First-principles data

We ran r2SCAN meta-GGA on OsBe2 in Pnma, no. 62 and found that its magnetization M is 0.00 μ_B/atom.

We ran DFT (PBE) on delta-TiH2 in Fm-3m and found that its magnetization M is 0.00 μ_B/atom.

When Sc2FeCo3P2 in Amm2 is calculated with DFT (PBE), the magnetization M is 0.00 μ_B/atom.

When K4Tc2NCl9 in P4/mmm, no. 123 is calculated with r2SCAN+rVV10, the magnetization M is 0.00 μ_B/atom.

When Tl4SnS4 in P21 is calculated with r2SCAN meta-GGA, the magnetization M is 0.00 μ_B/atom.

When Y3GaC in Pm-3m, no. 221 is calculated with r2SCAN meta-GGA, the magnetization M is 0.00 μ_B/atom.

When beryllium carbonate in R3c, no. 161 is calculated with r2SCAN+rVV10, the magnetization M is 0.00 μ_B/atom.

We ran DFT (PBE) on Y2CuO2Se2 in P-4m2, no. 115 and found that its magnetization M is 0.00 μ_B/atom.

We ran HSEsol on Li4BaCaTe4 in P2/m, no. 10 and found that its magnetization M is 0.00 μ_B/atom.

We ran r2SCAN0 on BeHB2O4(OH) in P1, no. 1 and found that its magnetization M is 0.00 μ_B/atom.

We ran r2SCAN meta-GGA on PaNiIn in F-43m, no. 216 and found that its magnetization M is 0.00 μ_B/atom.

We ran r2SCAN+U on NaMnVO4 in P-3, no. 147 and found that its magnetization M is 0.00 μ_B/atom.